Simulation summary

Within r2SCAN with semicore states, an O atom (bonded to 2 In, 1 Ga and 1 Zn at 1.85 to 2.22 Å) in a-InGaZnO₄ obtained at a quenching rate of 3 K ps⁻¹ (pristine, quenched model 4) (remark: such values missed their lab check; a learned potential made the glass) is found to have a ¹⁷O quadrupolar coupling constant C_Q of -2.50 MHz.